DFT results

crystal  method  transition-state C–F bond length for the bond being broken [Å]  absolute value of the transition-state imaginary frequency, frozen slab [cm⁻¹]  net atomic Bader charges summed over the adsorbate in the transition state [e]  zero-point vibrational energy correction to the forward reaction barrier [eV]
cleavage of CCCHC(CF$_2$)O* into CCCHC(CF)O* and F* on the Al/Cu-terminated (101) surface of θ-phase CuAl$_2$  rev-vdW-DF2  1.73  139  -4.20  -0.08